Q: What does DFT-r2SCAN give for tetragonal CaLaY2Ru (P4/mmm)?
A: The unscreened plasma frequency is 2.88 eV, the Fermi velocity v_F (rms) is 3.98 ×10⁵ m/s, the λ × ρ_0 is 25.6 ×10⁻¹⁶ Ω m², the ħω_p,min is 2.61 eV, the largest intraband plasma frequency is 3.36 eV and the figure of merit ρλ along the optimal transport axis is 19.2 ×10⁻¹⁶ Ω m².

Task: estimate the DFT-r2SCAN result for orthorhombic ScHf2Zr (Imm2).
Answer: unscreened plasma frequency 3.07 eV, Fermi velocity v_F (rms) 3.67 ×10⁵ m/s, λ × ρ_0 20.0 ×10⁻¹⁶ Ω m², ħω_p,min 2.46 eV, largest intraband plasma frequency 3.65 eV and figure of merit ρλ along the optimal transport axis 14.3 ×10⁻¹⁶ Ω m²

Q: What does DFT-r2SCAN give for hexagonal NaEuGa4 (P-6m2)?
A: The unscreened plasma frequency is 2.82 eV, the Fermi velocity v_F (rms) is 3.48 ×10⁵ m/s, the λ × ρ_0 is 24.2 ×10⁻¹⁶ Ω m², the ħω_p,min is 2.68 eV, the largest intraband plasma frequency is 3.06 eV and the figure of merit ρλ along the optimal transport axis is 20.5 ×10⁻¹⁶ Ω m².

Task: estimate the DFT-r2SCAN result for NbNi6Cu (P-6m2).
Answer: unscreened plasma frequency 2.40 eV, Fermi velocity v_F (rms) 2.14 ×10⁵ m/s, λ × ρ_0 21.4 ×10⁻¹⁶ Ω m², ħω_p,min 2.39 eV, largest intraband plasma frequency 2.43 eV and figure of merit ρλ along the optimal transport axis 19.3 ×10⁻¹⁶ Ω m²

Q: What does DFT-r2SCAN give for orthorhombic FeRhIr3B3 (Pmmm)?
A: The unscreened plasma frequency is 4.41 eV, the Fermi velocity v_F (rms) is 5.01 ×10⁵ m/s, the λ × ρ_0 is 13.5 ×10⁻¹⁶ Ω m², the ħω_p,min is 0.67 eV, the largest intraband plasma frequency is 5.60 eV and the figure of merit ρλ along the optimal transport axis is 8.56 ×10⁻¹⁶ Ω m².

Q: What does DFT-r2SCAN give for tetragonal Ca2Ag3Ga4Sn (P-4m2)?
A: The unscreened plasma frequency is 5.16 eV, the Fermi velocity v_F (rms) is 7.60 ×10⁵ m/s, the λ × ρ_0 is 14.8 ×10⁻¹⁶ Ω m², the ħω_p,min is 4.22 eV, the largest intraband plasma frequency is 5.58 eV and the figure of merit ρλ along the optimal transport axis is 12.9 ×10⁻¹⁶ Ω m².

Task: estimate the DFT-r2SCAN result for Ti8C3ON4 (R-3m).
Answer: unscreened plasma frequency 5.07 eV, Fermi velocity v_F (rms) 5.48 ×10⁵ m/s, λ × ρ_0 11.0 ×10⁻¹⁶ Ω m², ħω_p,min 4.88 eV, largest intraband plasma frequency 5.42 eV and figure of merit ρλ along the optimal transport axis 9.65 ×10⁻¹⁶ Ω m²

Q: What does DFT-r2SCAN give for orthorhombic La3NiAu3 (Imm2)?
A: The unscreened plasma frequency is 3.48 eV, the Fermi velocity v_F (rms) is 4.15 ×10⁵ m/s, the λ × ρ_0 is 18.2 ×10⁻¹⁶ Ω m², the ħω_p,min is 2.89 eV, the largest intraband plasma frequency is 3.89 eV and the figure of merit ρλ along the optimal transport axis is 15.0 ×10⁻¹⁶ Ω m².